Calculated properties

PET-OMat-S (machine-learned potential) predicts that a Sr(K) center in beta-KP2SbSe6 (1 out of 4) has an energy of substitution of -1.56 eV.

r²SCAN gives a v(S)× center in PdS2V (space group No. 187) (36-atom host supercell) a mean radial displacement of the defect's first coordination shell (positive outward) of -0.004 Å and a maximum atomic displacement in the host lattice of 0.068 Å.

HISS gives Au3Ga4La2Zn (space group No. 115) a DOS near EF (about ±0.4 eV) of 0.342 states/eV per atom.

GGA-PBEsol predicts that Ga2SrTe4 (space group No. 66) has a formation energy per atom of -0.73 eV/atom.